r2SCAN+rVV10 run on bare NiAl(110) surface, surface Al atom (bonded to 6 Ni and 3 Al, and to O of the adsorbate; 0.2 Å above the adsorbate-free surface's top heavy atom; one of 2 alike) beside intact adsorbed Si(OEt)4, coverage 1.08 per nm² (remark: partly dissociated, with a bond stretched by over 18%) finished: minimum bond distance r_min(Al–Ni) = 2.51 Å, maximum Al–Ni bond length = 2.63 Å, shortest Al–Al bond length = 2.85 Å, upper end of the Al–Al bond-length range = 3.01 Å, Al(surface)-O(adsorbate) bond distance = 1.85 Å